compound; symmetry; case; theory; remark; formation energy [eV]
TaWO₄; Cmmm; neutral W-on-Ta antisite defect (W_Ta), 24 atoms per supercell, pure elements as reference; LAK; doubtful: it includes the strain energy of another functional's geometry; 1.2